First-principles data

## CaAu2Si2, (100)-oriented slab, thickness of about 11 Å, with substitution of the outermost Au by Ag
PBEsol results
avg. NN distance r_NN: 2.567 Å
vertical height h between the lowest and highest atoms: 8.843 Å
shortest interatomic distance between a substituted site and the remainder of the film: 2.479 Å

## V9Mo2 (C2/m, no. 12), (110) facet, 11.9 Å thick layer
r2SCAN results
avg. NN distance r_NN: 2.480 Å
film thickness t from the outermost nuclear positions: 10.89 Å
minimum interatomic distance: 2.295 Å

## Pd3CuIn2 (P4/mmm), (101) surface, 9.2 Å film
r2SCAN results
avg. NN distance r_NN: 2.664 Å
film thickness t from the outermost nuclear positions: 8.131 Å
minimum interatomic distance: 2.562 Å

## Sr2SbSnP (P21/m, no. 11), (010) facet, 4.4 Å thick layer
HSE06 results
avg. NN distance r_NN: 2.708 Å
film thickness t from the outermost nuclear positions: 3.351 Å
minimum interatomic distance: 2.445 Å

## ordered In0.4Al0.6N (C2, no. 5), (100) facet, 10.9 Å thick layer
HSE06 results
avg. NN distance r_NN: 1.898 Å
film thickness t from the outermost nuclear positions: 10.64 Å
minimum interatomic distance: 1.764 Å

## SrTa2O6 (P-31m, no. 162), (11-20) facet, 10.6 Å thick layer
HSE06 results
avg. NN distance r_NN: 1.971 Å
film thickness t from the outermost nuclear positions: 9.723 Å
minimum interatomic distance: 1.774 Å

## SrAg4Ge2 (Cmmm), (100) surface, 11.0 Å film
r2SCAN results
avg. NN distance r_NN: 2.678 Å
film thickness t from the outermost nuclear positions: 9.205 Å
minimum interatomic distance: 2.397 Å

## Mg2C3 (C2/m, no. 12), (100) facet, 14.0 Å thick layer
HSE06 results
avg. NN distance r_NN: 1.687 Å
film thickness t from the outermost nuclear positions: 13.67 Å
minimum interatomic distance: 1.314 Å

## low cristobalite (SiO2), (101) facet, 8.2 Å thick layer
r2SCAN results
avg. NN distance r_NN: 1.623 Å
film thickness t from the outermost nuclear positions: 5.295 Å
minimum interatomic distance: 1.596 Å

## YVN2 (P63/mmc, no. 194), (11-20) facet, 6.1 Å thick layer
r2SCAN results
avg. NN distance r_NN: 1.989 Å
film thickness t from the outermost nuclear positions: 5.296 Å
minimum interatomic distance: 1.847 Å

## corundum-type Ti2O3, (11-20) facet, 5.0 Å thick layer
r2SCAN results
avg. NN distance r_NN: 1.922 Å
film thickness t from the outermost nuclear positions: 4.203 Å
minimum interatomic distance: 1.839 Å

## YbNi2Si2 (I4/mmm, no. 139), (100) facet, 7.8 Å thick layer
r2SCAN results
avg. NN distance r_NN: 2.370 Å
film thickness t from the outermost nuclear positions: 6.102 Å
minimum interatomic distance: 2.211 Å

## TiMnCoGe (F-43m, no. 216), (110) facet, 4.1 Å thick layer
PBEsol results
avg. NN distance r_NN: 2.389 Å
film thickness t from the outermost nuclear positions: 2.271 Å
minimum interatomic distance: 2.373 Å

## Fe8Co (I4/mmm, no. 139), (100) facet, 8.4 Å thick layer
r2SCAN results
avg. NN distance r_NN: 2.439 Å
film thickness t from the outermost nuclear positions: 7.098 Å
minimum interatomic distance: 2.415 Å

## CdCN2 (I-42d, no. 122), (110) facet, 3.4 Å thick layer
PBEsol results
avg. NN distance r_NN: 1.436 Å
film thickness t from the outermost nuclear positions: 2.075 Å
minimum interatomic distance: 1.202 Å

## Ag5Al2 (R-3m, no. 166), (10-11) facet, 5.0 Å thick layer
r2SCAN results
avg. NN distance r_NN: 2.665 Å
minimum interatomic distance: 2.584 Å

## AgAl (Fd-3m), (001) surface, 8.0 Å film
r2SCAN results
avg. NN distance r_NN: 2.797 Å
film thickness t from the outermost nuclear positions: 6.056 Å
minimum interatomic distance: 2.771 Å

## V2RhPd2 (I4/mmm), (101) surface, 8.0 Å film
r2SCAN results
remark: doubtful
avg. NN distance r_NN: 2.569 Å
film thickness t from the outermost nuclear positions: 7.279 Å
minimum interatomic distance: 2.486 Å

## Rh2CoSe6 (C2/m, no. 12), (110) facet, 3.6 Å thick layer
PBEsol results
avg. NN distance r_NN: 2.300 Å
film thickness t from the outermost nuclear positions: 2.228 Å
minimum interatomic distance: 2.260 Å

## Pd8AuSn6 (R-3, no. 148), (11-20) facet, 7.8 Å thick layer
PBEsol results
avg. NN distance r_NN: 2.635 Å
film thickness t from the outermost nuclear positions: 6.508 Å
minimum interatomic distance: 2.537 Å

## Pt3Ge2Si2 (C2/m, no. 12), (001) facet, 10.0 Å thick layer
r2SCAN results
avg. NN distance r_NN: 2.440 Å
film thickness t from the outermost nuclear positions: 8.301 Å
minimum interatomic distance: 2.389 Å

## BaCo2Ga5 (Immm), (100) surface, 10.1 Å film
r2SCAN results
avg. NN distance r_NN: 2.460 Å
film thickness t from the outermost nuclear positions: 8.963 Å
minimum interatomic distance: 2.248 Å

## HfNiGe2 (Pmn21, no. 31), (100) facet, 7.8 Å thick layer
r2SCAN results
avg. NN distance r_NN: 2.457 Å
film thickness t from the outermost nuclear positions: 6.287 Å
minimum interatomic distance: 2.278 Å

## InSnSb (P3m1, no. 156), (11-20) facet, 8.6 Å thick layer
r2SCAN results
avg. NN distance r_NN: 2.946 Å
film thickness t from the outermost nuclear positions: 7.303 Å
minimum interatomic distance: 2.897 Å